With r2SCAN+rVV10, we obtain for a surface Al atom (bonded to 3 Al, and to O, C and W of the adsorbate; 0.9 Å above the adsorbate-free surface's top heavy atom) beside reacted W(CO)6 (split into C6O5W (on Al) and O (on Al)) on clean (111) surface of aluminum (adsorbed at an areal density of 0.91/nm²) (remark: other products may be lower) a minimum Al–Al bond length of 2.80 Å, a longest Al–Al bond length of 3.00 Å, a d(Al–O_ads) of 1.82 Å, a d(Al–C_ads) of 1.93 Å and a d(Al–W_ads) of 2.77 Å.